First-principles data

An S atom (in SH; bonded to H, and to Ti of the surface; accepting an H bond from O) of the adsorbed product of the step H2S → SH* + H* (H2S dissociates at a bond to H) on pristine (110) facet of rutile-type TiO2 (at a coverage of 0.87/nm²) was studied in r²SCAN ΔSCF on r²SCAN+rVV10 geometries (remark: not checked against measurements; the product may have lower forms), where its XPS chemical shift of S 2p3/2 vs. S bonded to 2 H in H2S(g) equals -2.77 eV, its initial-state S 2p3/2 chemical shift referenced to S bonded to 2 H atoms in the free H2S molecule equals 0.12 eV and its screening term in ΔEB(S 2p3/2) relative to S bound to 2 H in H2S(g) equals -2.89 eV. Within RPBE//r²SCAN+rVV10, the reaction Ni* + Htfac(g) → Ni(tfac)* + H* (on O) (tfac = trifluoroacetylacetonate) at a top Ni atom (originally bonded to 5 O) on NiO(100) at zero adsorbate coverage (1.38 nm² slab cell) (remark: not checked against measurements) is found to have a reaction energy of the ligand uptake step of 0.70 eV. Within rev-vdW-DF2, the band of the Si-O stretch of OH bonded to Si (mixed with the bend of OH bonded to Si; motion of the slab's own bonds; the higher in wavenumber of 2 such; one mode per cell) at the reacting site after the step H2O(g) → OH* + H* (at the two atoms of one dimer (bare Si and bare Ge)) on otherwise H-covered Si(001)-2×1 (2.4 nm² cell) (remark: not checked against measurements; the product may have lower forms) is found to have an integrated IR absorption intensity per cell, polarised along the surface normal of 3.0 km/mol. Within RPBE//r²SCAN+rVV10, the reaction O-SiMe(OMe)2* + H2O → O-SiMe(OH)(OMe)* + MeOH (co-reactant's ligand exchange; following O-H* + SiMe(OMe)3 → O-SiMe(OMe)2* + MeOH; the grafted Si is bonded to one O of the surface) on α-cristobalite SiO2(101) with 4.9 single silanols per nm² (1.63 nm² cell) (remark: not checked against measurements) is found to have an energy change on reactant adsorption (adsorbed minus separated) of -0.34 eV, an overall reaction energy ΔE (isolated reactants → isolated products) of -0.01 eV, a reaction energy from separated reactants to separated products at the most favorable site found of -0.11 eV, an energy change on going from infinitely separated reactants to surface-bound products, before any desorb of -0.28 eV and an energy required to desorb the gaseous product of 0.28 eV. An In atom (bonded to 6 O; 3.89 Å from the defect) at an O vacancy holding two H (charge 0; as two H on metals; the missing O was bonded to 2 Ga and 1 Zn; nearest metals Zn at 1.7 Å, Ga at 1.9 Å, Ga at 2.1 Å, Ga at 3.1 Å and Zn at 3.3 Å) in a-InGaZnO (In:Ga:Zn = 1:2:1) was studied in DFT-r2SCAN (remark: not checked against measurements; a learned potential made the glass; with the core hole its sign may differ), where its In 1s binding energy shift in the initial-state approximation, relative to the In mean in the pristine film equals -0.16 eV and its initial-state In 1s core-level shift (CLS) from the same atom's binding energy in the pristine structure equals -0.12 eV. Within HSE06 + transition-state theory with a kT/h prefactor, a normal Si-O bond in the near-interface region of SiO2 on the polar faces of 4H-SiC (interface model 4) (1.4 Å into the amorphous SiO2 from interface 1, the Si face, (0001), of 4H-SiC against SiO2, total charge 0, reaction: Si-O + H2O → Si-OH + H-O) (remark: one path at one site in one model; not checked against measurements) is found to have a log10(kf/s⁻¹) with zero-point energy correction at 125 °C of -4.5, a log10(kf/s⁻¹) with zero-point energy correction at 400 °C of 2.9, a log10(k_rev/s⁻¹) with zero-point energy correction at 125 °C of 6.5 and a log10(k_rev/s⁻¹) with zero-point energy correction at 400 °C of 9.3. Within DFT-r2SCAN, the Si-F pair (Si on Mo's site and F off-centre on a vacant Mo site) in cubic Mo (Im-3m) (108-site supercell, pair separation 3.28 Å, lattice-site separation 3.15 Å, 2 common host neighbors, F coordinated by 5 Mo) is found to have an excess relaxation volume of the pair over the two separated defects combined of 0.0 Å³, a max. displacement of a matrix atom of 0.08 Å, a partial charge on silicon from Bader analysis of -0.59 e, a closest Si-Mo contact of 2.70 Å, an offset Δr(Si) from the lattice site of 0.06 Å and a partial charge on fluorine from Bader analysis of -0.79 e. A Sc substitutional on Ba (ScBa) in rhombohedral TiBaO3 was studied in DFT-HSE06 (remark: this method missed its lab check on levels), where its E_ZPL (hole capture, initial charge 0) equals 3.56 eV, its Franck–Condon shift for hole capture at charge 0 equals 1.00 eV, its mean phonon energy Eph for capture of a hole by the 0 charge state equals 74 meV, its HR factor S, lower limit (h⁺ capture, charge state 0) equals 13.4, its ΔEb (classical, nonradiative hole capture, q = 0) equals 1.65 eV and its PL band maximum ħω_max for radiative capture of a VBM hole in charge state 0 equals 2.56 eV. Cleavage on the (111) plane of cubic BP (F-43m) was studied in DFT-r2SCAN (remark: this method missed its lab check; may depend on the slab's thickness; leaves out plastic flow and lattice trapping), where its mode I Griffith fracture toughness equals 1.38 MPa m^0.5. A Re substitutional on As (ReAs) in monoclinic As2Se3 (C2/m) (Wyckoff 4i site, 6 Se neighbours at a mean 2.68 Å, Δμ_Re = 0 eV, Δμ_As = 0 eV) was studied in r²SCAN+rVV10 with HSE06 band edges (remark: not checked against measurements), where its defect formation energy ΔHD,q (q = +2, EF = EV) equals -0.44 eV, its defect formation energy ΔHD,q (q = +1, EF = EV) equals -0.23 eV, its defect formation energy ΔHD,q (q = 0, EF = EV) equals 0.61 eV, its defect formation energy ΔHD,q (q = -1, EF = EV) equals 1.38 eV and its formation energy (EF = Eg/2) equals 0.30 eV. Within DD-PBE0 on HSE06 geometries, Mg on Ga's site next to interstitial F in wurtzite GaN (P63mc) (charge -1, spin 1/2, about Cs symmetry, nucleus: N with 4 Ga at 1.94 to 1.96 Å, 2.77 Å from the atom with the most spin) is found to have an a_iso(¹⁴N) of 13.0 MHz, a ¹⁴N anisotropic hyperfine constant b (A∥ = a + 2b) of 4.18 MHz, a quadrupolar coupling constant CQ for nitrogen-14 of 0.20 MHz and an integrated spin magnetization in the atom's Voronoi volume of 0.076 electrons. Within r²SCAN with half a core hole, an O atom (neighbours Ga at 1.90 Å (which has 4 O), Zn at 1.99 Å (5 O), Ga at 2.00 Å (3 O); 2.53 Å from the defect) at an O vacancy (charge 0; the missing O was bonded to 3 Ga; nearest metals Ga at 2.2 Å, Ga at 2.3 Å, Ga at 2.3 Å, Zn at 2.8 Å and Ga at 3.1 Å) in a-InGaZnO (In:Ga:Zn = 1:4:1) (remark: such values missed their lab check; a learned potential made the glass; includes a lasting rearrangement of the glass) is found to have an O K-edge XAS onset shift vs. the same atom in the defect-free structure of -1.37 eV and a centre-of-gravity shift of the O K-edge absorption spectrum with respect to the same atom in the defect-free cell of -0.65 eV. Within r²SCAN with a full core hole, an O atom (of a hydroxyl; neighbours Ga at 1.89 Å (which has 4 O), Ga at 1.90 Å (4 O); H at 0.991 Å; 0.99 Å from the defect) at interstitial H (charge +1; as a hydroxyl; nearest metals Ga at 2.4 Å, Ga at 2.5 Å, Ga at 2.7 Å, Ga at 3.1 Å and Ga at 3.4 Å) in amorphous Ga-Zn oxide (Ga:Zn = 5:1) (1 eV broadening, energy scale calibrated to ZnO's measured peak) (remark: not checked against measurements; a learned potential made the glass; includes a lasting rearrangement of the glass) is found to have an O K-edge XANES peak height (absolute cross section, peak 1 of 3) of 1.13 Mb, a σ_abs at O K-edge peak 2 of 3 of 1.41 Mb and an O K-edge XANES peak cross-section (peak 3 of 3) of 0.53 Mb. A Pb substitutional on Si (PbSi) in β-Si3N4 (defect charge q = 0, n_def = 1 × 10^20 cm^-3, orientation-averaged) was studied in r²SCAN + T-matrix and Boltzmann transport (remark: this method missed its lab check; this method makes the pure crystal's conductivity far too high), where its κL (300 K, defect mass perturbation only) equals 65.0 W m⁻¹ K⁻¹ and its lattice thermal conductivity κL at 300 K including only the force-constant perturbation of the defect equals 98.2 W m⁻¹ K⁻¹. the reaction Ru(C2H5)Cp(CO)2* → Ru(cyclo[CCHCHCHCH])(C2H5)(CO)2* + H* on Ru(10-15) precovered with 8.9 CO per nm² (slab cell with a surface area of 1.69 nm²) was studied in harmonic transition-state theory on optB88-vdW//rev-vdW-DF2 (remark: the same calculation in rev-vdW-DF2 missed its lab check on clean surfaces' barriers; the barrier may be far too high, as the path may not begin at the reactant's lowest pose; any barrier to entering the layer is left out; may be too fast, as any rise to the separated fragments isn't counted), where its log10 of the reactive sticking probability at 300 °C, assuming no blocking by the layer equals -0.1. A Zn substitutional on Si (ZnSi) in zinc-blende SiGe (an ordered alloy, charge 0, spin 1, about C3v symmetry, nucleus: Ge with 4 Si at 2.40 to 2.41 Å, 3.91 Å from the atom with the most spin, mean of 6 alike) was studied in DD-PBE0 on HSE06 geometries (remark: probably depends on the cell's size; the isotropic part lacks core polarization), where its isotropic hyperfine coupling A_iso of the ⁷³Ge nucleus equals -0.85 MHz and its ⁷³Ge anisotropic hf coupling A_aniso (A∥ = A_iso + 2A_aniso) equals -0.80 MHz.